Calculated properties

low-density amorphous InGaZnO4 (5.53 g/cm³), O atom (bonded to 1 In and 2 Ga; 2.97 Å from the defect) at an O vacancy holding one H (charge -1; as H on metal; the missing O was bonded to 1 Ga and 2 Zn; nearest metals Ga at 1.8 Å, Zn at 2.1 Å, Zn at 2.6 Å, In at 2.9 Å and Ga at 3.1 Å) by LAK on r²SCAN geometries (remark: such values missed their lab check; a learned potential made the glass; the structure isn't a minimum in HSE06; it may ionize in a larger cell; metals trap two of the electrons, and in HSE06 such forms are almost never as stable as charge +1; includes a lasting rearrangement of the glass) → ¹⁷O quadrupolar coupling constant C_Q 5.66 MHz